Computed values

| Crystal | Case | Theory | Remark | Shift of the top interface's electron barrier from the unmodified interface's [eV] |
|---|---|---|---|---|
| a shorted capacitor of wurtzite Al0.67Sc0.33N (0001) between Pt(111) electrodes | 8 cation planes thick, ordered alloy with zigzag chains of the rarer cation, fcc Pt strained to fit the film, abrupt single-domain model, with Ti in place of the metal of the electrode's first plane at its top interface, polarized away from the top interface | r2SCAN+rVV10 | not checked against measurements; an electrode reconstructed | -1.33 |
| w-Al0.67Sc0.33N(0001) capacitor (Mo(110) electrodes, shorted, V = 0) | 8 cation planes thick, ordered alloy with zigzag chains of the rarer cation, bcc Mo strained to fit the film, single domain, with Ti in place of the metal of the electrode's first plane at its top interface, polarized away from the top interface | PBEsol on r2SCAN+rVV10 geometries | not checked against measurements | -0.46 |
| a shorted capacitor of wurtzite Al0.67Sc0.33N (0001) between Ti-ended TiN(111) electrodes | 8 cation planes thick, ordered alloy with zigzag chains of the rarer cation, rock-salt TiN strained to fit the film, abrupt single-domain model, with Ta in place of the metal of the electrode's first plane at its top interface, polarized away from the top interface | RPBE on r2SCAN+rVV10 geometries | not checked against measurements; the electrode is strained by up to 5.6%; an electrode reconstructed | -0.04 |